Computed values

- Nb$_{2}$Ti$_{3}$N$_{5}$ (C2/m): vdW-DF-cx DOS within ~0.4 eV of E$_{F}$ 0.417 states/eV per atom
- Hf2ZrTaSi8 (C222): PBEsol DOS within ~0.4 eV of E$_{F}$ 0.246 states/eV per atom
- Co$_{6}$TiSi$_{3}$Ge$_{3}$ (P3m1): LDA DOS within ~0.4 eV of E$_{F}$ 0.723 states/eV per atom, maximum site-projected spin moment 0.000 μB
- Ti$_{3}$CN$_{2}$ (P$\bar{3}$m1), neutral Ti vacancy (VTi) (next to 6 N), 24-atom host supercell: PBEsol DOS within ~0.4 eV of E$_{F}$ 0.242 states/eV per atom
- TaVSe$_{4}$ (P$\bar{6}$m2), neutral vanadium antisite on the Ta site, -0.8% biaxial strain in the (0001) plane, 24-atom supercell: LDA DOS within ~0.4 eV of E$_{F}$ 0.690 states/eV per atom, spin polarization near the Fermi level -6.91 %, net magnetic moment of the simulation cell (spin only) 2.851 μB, maximum site-projected spin moment 0.531 μB
- Ta2NbWAl12 (Pmmm), neutral Al vacancy (site 5 of 6), 32-atom cell: PBE DOS within ~0.4 eV of E$_{F}$ 0.237 states/eV per atom
- NaAu$_{2}$ (Fd$\bar{3}$m), neutral Na vacancy (VNa), 24-atom host supercell: r2SCAN DOS within ~0.4 eV of E$_{F}$ 0.248 states/eV per atom
- MoZr$_{4}$C$_{5}$ (R$\bar{3}$m), Se-for-C substitution (SeC) (site 3 of 3), x_Se = 6.67%: PBE DOS within ~0.4 eV of E$_{F}$ 0.176 states/eV per atom